Simulation summary

r2SCAN meta-GGA run on an extra Hf atom in amorphous Ru50Zr50, relaxed from the largest voids, mean over sites (remark: a learned potential made the glass) finished: Bader charge of Hf (at the easiest hop's saddle) = 0.99 e, Bader volume of Hf (at the easiest hop's saddle) = 16.4 Å³, magnetic moment of Hf (at the easiest hop's saddle) = 0 μB, distance from Hf to its nearest atom (at the easiest hop's saddle) = 2.54 Å
r²SCAN on r²SCAN+rVV10 geometries run on hydroxylated monoclinic HfO2(-111) surface (2.3 terminal OH/nm², 2.3 bridging OH/nm²), surface Hf atom (bonded to 6 O, and to N of the adsorbate; 1.8 Å below the adsorbate-free surface's top heavy atom; one of 2 alike) beside the adsorbed product of the step O-Hf(NMe2)3* + O → O-Hf(NMe2)2(NMeCH2)* + OH (earlier: Hf(NMe2)4 binds at O-H and loses NMe2 as HNMe2), surface coverage 0.76 nm⁻² (remark: the product may have lower forms) finished: Bader charge of Hf (ground state) = 2.64 e, Bader charge of Hf (with the core hole, counting its charge) = 2.73 e, local spin moment of Hf (ground state) = 0.02 μB, local spin moment of Hf (with the core hole) = 0.14 μB, range of the initial-state Hf 4f7/2 shifts over the like atoms (highest less lowest) = 0.09 eV
r2SCAN meta-GGA run on Ag (elemental silver) in Fm-3m, No. 225, vacancy-mediated hafnium diffusion, replacing silver, with a silver-site vacancy as its partner finished: Bader charge of Hf (in the lowest state) = 1.66 e, magnetic moment of Hf (in the lowest state) = 0 μB, relaxation volume (in the lowest state) = -2.4 Å³, shortest Hf-Ag distance (in the lowest state) = 2.90 Å
r2SCAN meta-GGA run on W(110)/m-HfO2(010)/W(110) MIM stack, Hf atom (bonded to 5 O at 2.08 to 2.17 Å and 1 W at 3.18 Å; 4.3 Å from the defect's centre; 3.0 Å into the monoclinic HfO2(010) from the electrode's outer plane) at C on O's site (1.4 Å outside the electrode's outer plane) in a stack (remark: one small model of the interface; atoms move off their sites) finished: Bader charge of Hf (ground state) = 2.38 e, gain of electrons on the atom with a core hole (in the bands within about 1 eV of the Fermi level) = 0.70
r2SCAN meta-GGA run on Hf substituted at the Ru position in non-crystalline Ru70Ta30, avg. over sites (remark: a learned potential made the glass) finished: Bader charge of Hf = 1.41 e, Bader volume of Hf = 12.6 Å³, magnetic moment of Hf = 0 μB, distance from Hf to its nearest atom = 2.57 Å
r²SCAN+rVV10 run on one Hf atom on a free-standing octahedral (1T) TiS2 monolayer missing one S atom from the upper face and a nearest S atom from the lower face, at its final position after adsorption finished: Bader charge of Hf = 1.43 e, shortest Hf-S distance = 2.41 Å, shortest Hf-Ti distance = 2.83 Å
r2SCAN meta-GGA run on Os (osmium) in P63/mmc, No. 194, substitutional hafnium (HfOs) finished: Bader charge of Hf = 1.70 e, magnetic moment of Hf = 0 μB, relaxation volume = 5.4 Å³, shortest Hf-Os distance = 2.73 Å
r2SCAN meta-GGA run on bixbyite indium(III) oxide in Ia-3, No. 206, gallium–hafnium defect pair (GaIn–HfIn), charge +1, on the In site with 6 O at 2.18 Å and the In site with 6 O at 2.13 to 2.23 Å, atom: Hf with 6 O at 2.06 to 2.18 Å, part of the defect finished: Bader charge of Hf (ground state) = 2.63 e
r2SCAN meta-GGA run on α-aluminum oxide, hafnium–yttrium defect pair (HfAl–YAl), charge +1, atom: Hf with 6 O at 1.99 to 2.09 Å, part of the defect finished: Bader charge of Hf (ground state) = 2.60 e
r²SCAN on r²SCAN+rVV10 geometries run on bare Cu2O(111) surface, Hf atom (bonded to 3 N and 5 C, and to O of the surface) of intact adsorbed HfCp(NMe2)3, surface coverage 0.81 nm⁻² (remark: another termination may be more stable; the surface is metastable, as it has a lower form; partly dissociated, with a bond stretched by over 18%; less sure, as electrons probably drifted into a level that the hole pulls down) finished: Bader charge of Hf (with the core hole, counting its charge) = 2.25 e, adsorbate's gain of Bader electrons with the core hole (which overstates the charge transfer) = 0.38